Computed values

Calculations on an In atom (with a share of the trapped electrons; neighbours O at 2.14, 2.21, 2.33 and 2.36 Å; nearest metal Ga at 2.86 Å; 1.87 Å from the defect) at an O vacancy holding one H (charge -1; as H on metal; the missing O was bonded to 2 In and 1 Ga; nearest metals In at 1.9 Å, Ga at 1.9 Å, In at 2.4 Å, Zn at 2.6 Å and Zn at 3.3 Å) in amorphous In-Ga-Zn-O (In:Ga:Zn = 2:1:3) with LAK ΔSCF on r²SCAN geometries (remark: not checked against measurements; a learned potential made the glass; it may ionize in a larger cell; metals trap two of the electrons, and in HSE06 such forms are almost never as stable as charge +1; without the cell's charged background, about 0.2 eV higher per unit of positive charge) yield a core-level In 3d binding-energy shift (relative to its element's mean in the defect-free film) of -0.36 eV. With HSE06 ΔSCF on r²SCAN geometries, we obtain for an In atom (with a share of the trapped electrons; neighbours O at 2.12, 2.19, 2.23 and 2.30 Å; nearest metal In at 2.84 Å; 4.78 Å from the defect) at an O vacancy holding one H (charge -1; as H on metal; the missing O was bonded to 4 In; nearest metals In at 2.0 Å, In at 2.2 Å, In at 2.3 Å, In at 2.6 Å and Zn at 3.5 Å) in amorphous ternary oxide containing indium and zinc in a mole ratio of 2 to 1 (remark: not checked against measurements; a learned potential made the glass; it may ionize in a larger cell; metals trap two of the electrons, and in HSE06 such forms are almost never as stable as charge +1; without the cell's charged background, about 0.2 eV higher per unit of positive charge) a core-level In 3d binding-energy shift (relative to its element's mean in the defect-free film) of -0.38 eV. Calculations on an In atom (with a share of the trapped electrons; neighbours O at 2.13, 2.14 and 2.15 Å; nearest metal Zn at 2.65 Å; 4.02 Å from the defect) at interstitial H (charge -1; as a hydroxyl; nearest metals In at 2.5 Å, In at 2.6 Å, In at 2.6 Å, In at 2.8 Å and In at 2.9 Å) in amorphous In-Zn oxide (In:Zn = 5:1) with r²SCAN ΔSCF (remark: not checked against measurements; a learned potential made the glass; it may ionize in a larger cell; metals trap two of the electrons, and in HSE06 such forms are almost never as stable as charge +1; without the cell's charged background, about 0.2 eV higher per unit of positive charge) yield a core-level In 3d binding-energy shift (relative to its element's mean in the defect-free film) of -0.72 eV. Calculations on an In atom (with a share of the trapped electrons; neighbours O at 2.13, 2.20, 2.24, 2.25 and 2.36 Å; nearest metal Ga at 2.97 Å; 2.1 Å from the defect) at an O vacancy with one H 2.4 Å away (charge -1; as H on metal; the missing O was bonded to 3 In and 1 Ga; the metals nearest to the vacant site are Ga at 1.4 Å, In at 1.9 Å, In at 2.1 Å, In at 2.5 Å and Ga at 3.4 Å) in am-InGaZnO4 with LAK ΔSCF on r²SCAN geometries (remark: not checked against measurements; a learned potential made the glass; it may ionize in a larger cell; metals trap two of the electrons, and in HSE06 such forms are almost never as stable as charge +1; without the cell's charged background, about 0.2 eV higher per unit of positive charge) yield a core-level In 3d binding-energy shift (relative to its element's mean in the defect-free film) of -0.47 eV.